Calculated properties

Compound; Space group; System; Functional; Remark; E_surf [J/m2]
orthorhombic Zn₇CrTa₁₆O₄₈(010); No. 65; -; DFT (r2SCAN); may be polar; 1.1
orthorhombic La₁₅MoO₁₆Se₄S₈(001); No. 25; -; DFT (r2SCAN); -; 0.8
cubic NiGa₂(111); No. 225; spin-unpolarized; DFT (r2SCAN); -; 1.2
CaLaAlSiTe2; R-3m; (0001) surface; r²SCAN+rVV10; -; 0.1
tetragonal Li₈MgNi(111); No. 129; -; DFT (r2SCAN); -; 0.6
orthorhombic Pt₂RhSi(001); No. 63; -; DFT (r2SCAN); -; 1.9
orthorhombic Ba₂PtH₄(011); No. 57; -; DFT (r2SCAN); may be polar; 0.5
tetragonal Mg₅InAl₉Te₂₀(121); No. 82; -; r²SCAN+rVV10; -; 0.5
Ba4SrGe3; I4/mcm; (112) surface; DFT (PBEsol); -; 0.5
orthorhombic IrPtB(011); No. 62; -; r²SCAN+rVV10; -; 2.1
rock salt strontium monoxide(100); No. 225; -; DFT (r2SCAN); -; 0.6
hexagonal nickel monophosphide(10-10); No. 194; spin-unpolarized; DFT (r2SCAN); -; 1.0